Computed values

Crystal & Symmetry & System & Functional & Remark & Result \\
\hline
CrNa$_{3}$O$_{4}$ & P$\bar{4}$2m & helium interstitial & r2SCAN & - & difference in total cell magnetic moment (with minus without one interstitial He atom) 0.00 μ_B \\
As$_{2}$Ba$_{2}$FIn & P2$_{1}$2$_{1}$2$_{1}$ & - & r2SCAN+rVV10 & - & formation enthalpy -1.89 eV per atom \\
F$_{27}$H$_{24}$Mg$_{8}$N$_{6}$RuTl$_{3}$ (100) surface & P1 & - & r2SCAN & may be polar & surface energy per unit area 0.71 J m⁻² \\
Al$_{3}$Gd$_{4}$O$_{16}$Ta$_{2}$Tl & P2$_{1}$/c & - & HSE06 & - & computed electronic band gap 4.28 eV \\
W3TeSe5 & Cmc21 & - & r2SCAN+rVV10 & - & decomposition energy ΔE$_{d}$ (compound minus competing phases) 15 meV atom⁻¹ \\
AlCa$_{2}$N$_{4}$Zr$_{3}$ & P6$_{3}$/mmc & - & r2SCAN & - & volume 15.1 Å³/atom \\
Te$_{3}$Zr$_{2}$ & R$\bar{3}$ & - & r2SCAN+rVV10 & - & bulk modulus K 58 GPa \\
Be$_{30}$La$_{2}$Si$_{3}$ & P$\bar{6}$ & - & PBEsol & - & density 2.96 g/cm³; decomposition energy ΔE$_{d}$ (compound minus competing phases) 44 meV atom⁻¹; total density of states (TDOS) at E$_{F}$ 0.12 per eV per atom \\